Simulation summary

According to r²SCAN, a vacancy of Sn in rutile SnO2 in P42/mnm (net spin 2 μB at charge -2 and 1 μB at charge -3) (remark: one charge is never the lowest (negative U); such values missed their lab check) has an emission width at 0 K (hole capture at charge -3) of 0.36 eV.
According to rev-vdW-DF2, the band of the O-H stretch of hydrogen-bonded OH bonded to Si (one mode per cell) at the reacting site before the step O-HfCl3* + MeOH → O-HfCl2(OMe)* + HCl (earlier: HfCl4 binds at O-H and loses Cl as HCl) on α-cristobalite SiO2(101) with 4.9 single silanols per nm² (1.6 nm² cell) (remark: not checked against measurements) has an infrared intensity (per cell, field normal to the surface) of 120 km/mol.
According to HISS, a •As≡Ga3 dangling bond with an added H, near the interface of HfO2 on GaAs(110) (1.1 Å into the GaAs from interface 2, the lower (110) face of GaAs against HfO2) (remark: one site in one model; shallow levels aren't counted; a lower structure may be missing) has a stable charge across the gap of GaAs of 0.00 e.
According to B3LYP-D4/C-PCM, the second intermediate in the aqueous cleavage of the Si-Si bond of Si(OH)F-Si on an edge of a ten-atom cage cut from silicon and capped with H, as on a (100) face (a cluster model of silicon) by NH2O⁻ (3 further explicit waters, etchant at 1 mol/L, associative path; at this point: with the bond broken and a new group on the center) has a Si-Si distance (bond to the leaving group) of 4.135 Å.
At the r²SCAN level, an O atom (bonded to 4 In; 3.09 Å from the defect) at an O vacancy (charge +2; the missing O was bonded to 3 In and 1 Zn; nearest metals In at 2.3 Å, In at 2.3 Å, In at 2.6 Å, Zn at 2.7 Å and In at 3.3 Å) in amorphous In-Zn-O with In:Zn = 2:1 (remark: such values missed their lab check; a learned potential made the glass; includes a lasting rearrangement of the glass) shows a quadrupole coupling C_Q of ¹⁷O of 2.45 MHz and a field-gradient asymmetry η of 0.61.
At the r²SCAN level, an O atom (bonded to 1 In, 1 Ga and 1 Zn; 2.81 Å from the defect) at an O vacancy holding one H (charge -1; as H on metal; the missing O was bonded to 1 Ga and 2 Zn; nearest metals Zn at 1.4 Å, Ga at 1.8 Å, Zn at 2.0 Å, Zn at 3.4 Å and In at 3.6 Å) in amorphous InGaZnO_x (In/Ga/Zn molar ratio 1/1/4) (remark: such values missed their lab check; a learned potential made the glass; it may ionize in a larger cell; metals trap two of the electrons, and in HSE06 such forms are almost never as stable as charge +1) shows a quadrupole coupling C_Q of ¹⁷O of 5.22 MHz and a field-gradient asymmetry η of 0.54.
According to HSE06 ΔSCF on r2SCAN+rVV10 geometries, a C atom (bonded to 3 H and C; C-C 1.53 Å) of intact adsorbed AlEt3 on hydroxylated monoclinic ZrO2(-111) surface (4.5 bridging OH/nm²) (coverage 0.75 per nm²) (remark: not checked against measurements; a bond of the surface opens) has a core-level C 1s binding-energy shift (relative to C bonded to 3 H and C in gaseous AlEt3) of -1.06 eV.
According to rev-vdW-DF2, an ordered monolayer of the sulfonic acid C8H18O3S (R-SO3H → RSO3* + H*, R = octyl, H* on a surface anion) on bare MgO(100) (3.25 molecules per nm², 2 per cell) (remark: this kind of calculation missed its lab check; such changes were mostly too negative) has a change in work function on coating (the step in the vacuum level, with no band bending) of 0.88 eV.
According to DD-r2SCAN, Pb_{Cd} in CdTe (net spin 1 μB at charge +1 and 0 μB at charge 0) (remark: such values missed their lab check) has an emission width at 0 K (electron capture at charge +1) of 0.14 eV and an emission width at 0 K (hole capture at charge 0) of 0.12 eV.
At the optB88-vdW//rev-vdW-DF2 level, NH2NH on Mo(110) with 5.3 preadsorbed I atoms per nm² (1.12 nm² cell) (remark: the same calculation in rev-vdW-DF2 missed its lab check on clean surfaces) shows a formation energy (against NH3(g) and H2(g)) of 0.17 eV and a change in adsorption energy from the clean surface (positive if weaker) of 0.57 eV.
At the r2SCAN on HSE06 geometries level, the (Se_{Si}–Bi_{Si}) defect complex in Si (charge 0, spin 1/2, about C3v symmetry, nucleus: Si with 4 Si at 2.36 Å, 3.66 Å from the atom with the most spin, mean of 6 alike) (remark: probably depends on the cell's size) shows a net spin on the atom (in its Voronoi cell) of 0.012 electrons.
At the r2SCAN with HSE06 band edges level, P_{Ta} in ferroelectric TaLiO3 (remark: the carriers may be the host's own; a charge may not be stable; a further charge may be stable) shows a highest stable charge of 4 e.
According to LAK on r2SCAN geometries, an O atom (bonded to 1 In, 1 Ga and 1 Zn at 1.82 to 2.13 Å) in amorphous InGaZnO_x (In/Ga/Zn molar ratio 2/3/1) (defect-free, quenched sample 5) (remark: such values missed their lab check; a learned potential made the glass) has a quadrupole coupling C_Q of ¹⁷O of -3.93 MHz.
At the r2SCAN on r2SCAN+rVV10 geometries level, a surface Ti atom (bonded to H and 7 Si, and to Si of the adsorbate; level with the adsorbate-free surface's top heavy atom) beside intact adsorbed SiH2(NHtBu)2 on bare TiSi2 (001) substrate (C54 phase) (coverage 0.64 per nm²) (remark: the thin slab distorts; the surface is metastable, as it has a lower form; at best metastable, as a reacted form is lower) shows a Bader charge of Ti (ground state) of 1.26 e and a Bader charge of Ti (with the core hole, counting its charge) of 0.86 e.
At the RPBE//r2SCAN+rVV10 level, the ligand transfer O* + MoF6 → O-MoF5* + F*, which hands F to a top In atom (originally bonded to 5 O) on adsorbate-free In2O3(111) (bixbyite) (1.78 nm² cell) (remark: not checked against measurements; a halogen has also taken the site of a surface O) shows a reaction energy (from the separated reactants to the product, at the best site found) of -2.02 eV.
According to r²SCAN, C trapped at a vacancy of Al in Ru2Al3 in I4/mmm (the lowest of the inequivalent Al sites, C next to 4 Ru and 1 Al) (remark: rough, from a coarse k-mesh) has a relaxation volume of -2.6 Å³.